Simulation summary

With r2SCAN+U, we obtain for MgCo2Mn2O8 (Imm2) an atomic volume of 10 Å³ per atom.
Calculations on LaMgCu2Si2 (P-3m1) with r2SCAN yield a N(E_F) of 0.37 per eV per atom.
Calculations on Ba3Zn5 (P63/mmc) with r2SCAN yield an unscreened plasma frequency of 3.09 eV, a square root of the mean-square Fermi velocity of 3.76 ×10⁵ m/s, a bulk resistivity × electron mean free path of 20.9 ×10⁻¹⁶ Ω m², a minimum unscreened plasma frequency of 1.75 eV, a maximum plasma energy ħω_p of 3.58 eV and a product of resistivity and electron mean free path along the most favourable axis of 15.8 ×10⁻¹⁶ Ω m².
With r2SCAN, we obtain for CuPt-type PdAg an average interband contribution to Im(ε) in the 800–2500 nm range of 21.
Calculations on La2YIn (P4/mmm) with r2SCAN (remark: metallic, and in good metals electrons carry most of the heat) yield a K/G of 1.45, a longitudinal speed of sound of 3.56 km/s, a S-wave velocity V_S of 2.13 km/s, a mean sound speed of 2.36 km/s, a Debye temperature (Θ_D) of 223 K and a minimum phonon thermal conductivity of 0.44 W m⁻¹ K⁻¹.
With r2SCAN, we obtain for PtAg2 (P-3m1) an interband contribution to ε_2 at 0.5 eV of 40, an interband contribution to ε_2 at 0.75 eV of 39, an interband contribution to ε_2 at 1 eV of 36, an interband contribution to ε_2 at 1.25 eV of 17, an interband contribution to ε_2 at 1.5 eV of 12 and an interband contribution to ε_2 at 2 eV of 11.
Calculations on RhIrO4 (I41md) with r2SCAN yield a reflectance dip wavelength of 580 nm and a minimum reflectance of the dip of 22 %.
Calculations on HfRhZnAl (F-43m) with r2SCAN (remark: metallic, and in good metals electrons carry most of the heat) yield a K/G of 4.16, a longitudinal speed of sound of 4.64 km/s, a S-wave velocity V_S of 1.98 km/s, a mean sound speed of 2.24 km/s, a Debye temperature (Θ_D) of 267 K and a minimum phonon thermal conductivity of 0.77 W m⁻¹ K⁻¹.